GFN1-xTB (tight binding) run on In6NP4As in No. 156 finished: lowest zone-centre optic mode frequency (negative when imaginary) = 16.15 cm-1
DD-r2SCANH run on CaAgRhH6 in No. 216, ε_[001] = +0.75%, uniaxial finished: calculated E_g (direct) = 5.175 eV
r2SCAN run on Ca6TiS8 in No. 225 finished: density ρ = 2.550 g/cm³, average nearest-neighbour interatomic distance = 2.664 Å, a-axis lattice constant = 11.24 Å, average of the 6 shortest interatomic distances from the Ti site = 2.497 Å
EAM (force field) run on Zr5Ta in No. 189 finished: cell volume per atom = 22 Å^3/atom
PET-OMAD-S (machine-learned potential) run on ScRuZn2 in No. 139 finished: E_form = -0.4 eV/atom
HISS run on In3PAsSb in No. 156 (remark: doubtful: the gap is so narrow that the bands may be inverted) finished: m_h* (harmonic average over directions) = 0.129 mₑ
PBEsol+D3(BJ) run on ordered Mg0.6Zn0.4Se0.4Te0.6 in No. 160, under biaxial strain of +3% in the (10-10) plane finished: calculated E_g (direct) = 0.618 eV
r2SCAN run on Cu2CdSiSeTe3 in No. 8 (remark: without LO-TO splitting) finished: maximum zone-center phonon frequency (no LO-TO splitting) = 367 cm-1
SevenNet-0 (machine-learned potential) run on RbAcSe2 in P63/mmc finished: E_form = -1.8 eV/atom
HSE03 run on InAg in No. 194 (remark: without LO-TO splitting) finished: maximum zone-center phonon frequency (no LO-TO splitting) = 166 cm-1
HSE06 run on KLaS2 in No. 166, ε_[1-100] = +3%, uniaxial finished: calculated E_g (direct) = 3.818 eV, E(ε) − E(0) = 5.835 meV/atom, uniaxial stress (+ tensile, − compressive) = 2.145 GPa
DD-PBE0 run on Ca2MgPAs in Cmc21 finished: calculated E_g (direct) = 2.272 eV
PBEsol run on RuTi3CN in No. 38 finished: calculated band gap E_g = 0.0 eV
r2SCAN run on PtCo3Si4 in No. 146 finished: density ρ = 8.753 g/cm³, average nearest-neighbour interatomic distance = 2.340 Å, a-axis lattice constant = 6.351 Å, c lattice constant = 7.890 Å, average of the 13 shortest interatomic distances from the Pt site = 2.614 Å
PBEsol run on Si3CGe2 in No. 119, ε_[110] = -3.6%, uniaxial finished: lowest zone-centre optic mode frequency (negative when imaginary) = 77.31 cm-1
HSE06 run on Au2ZnSiS2Te2 in No. 5 finished: calculated E_g (direct) = 1.841 eV